Simulation summary

We ran PBE+D3(BJ) on monoclinic CaCl4Mg (No. 12) and found that its lowest zone-center optical phonon frequency (negative if imaginary) is 80.82 cm-1.

When orthorhombic B7N8Sb (No. 38) is calculated with GFN1-xTB (tight binding), the lowest zone-center optical phonon frequency (negative if imaginary) is -596.5 cm-1.